MoPbF5 (space group C2/c, No. 15); r2SCAN+U; m_e* along c: 0.67 mₑ; electron mass parallel to the b-axis: 0.71 mₑ; electron effective mass m* parallel to the reciprocal axis a*: 4.5 mₑ